Computed values

Compound	Symmetry	System	Functional	Remark	Result
O2 Si1	P1, no. 1	neutral C_i, calculated in a cell of 24 atoms	DSH	-	theoretical gap between filled and empty levels 7.158 eV
I12 Ni1 Sc7	R-3, no. 148	-	DFT-HSE06	-	theoretical gap between filled and empty levels 1.048 eV; largest spin moment on one atom 0.664 μB
Sn6GeSi5	P3m1	neutral Sn vacancy (site 5 of 6), 36-atom cell	DFT-HSE06	-	theoretical gap between filled and empty levels 0.000 eV
S3 Zr1	P21/m, no. 11	Co_Zr, 1 in every 8 substituted	DFT-HSE06	-	theoretical gap between filled and empty levels 0.452 eV; net spin moment of the cell 1 μB; largest spin moment on one atom 2.142 μB
I3 Ru1 Y3	P21/m, no. 11	Ta_Y (12-fold site), 1 in every 12 substituted	vdW-DF	doubtful: the moment doesn't fit the electron count, so bands are partly filled on this k-mesh	theoretical gap between filled and empty levels 0.000 eV
Bi1 La1 O3	P21/c, no. 14	neutral V_La, calculated in a cell of 40 atoms	DFT-HSE06	-	theoretical gap between filled and empty levels 1.048 eV; net spin moment of the cell 1 μB; largest spin moment on one atom 0.243 μB
Ge1 O2	Ima2, no. 46	Bi_Ge, 1 in every 12 substituted	DD-r2SCANH	-	theoretical gap between filled and empty levels 4.681 eV; net spin moment of the cell 1 μB; largest spin moment on one atom 0.429 μB
Fr2ZnF4	I4/mmm	O substituting for F (next to 1 Zn), 1 in 20	DFT-HSE06	-	theoretical gap between filled and empty levels 2.907 eV; net spin moment of the cell 1 μB; largest spin moment on one atom 0.740 μB
Sr2As	I4/mmm	neutral Sr vacancy (8-fold site), 30-atom cell	PBE0	doubtful: the moment doesn't fit the electron count, so bands are partly filled on this k-mesh	theoretical gap between filled and empty levels 0.000 eV; net spin moment of the cell 1.5 μB; largest spin moment on one atom 0.055 μB
Ga2Al3Sb5	I-4m2	neutral Sb interstitial, 30-atom cell	r2SCAN+D3(BJ)-ATM	-	theoretical gap between filled and empty levels 0.000 eV
Mg1 O3 V1	Cmcm, no. 63	Zn_V, x_Zn = 8.33%	DD-r2SCANH	-	theoretical gap between filled and empty levels 2.820 eV; net spin moment of the cell 9 μB; largest spin moment on one atom 0.817 μB
Cd3HgS2Te2	R3m	-	DFT-r2SCAN	-	theoretical gap between filled and empty levels 0.078 eV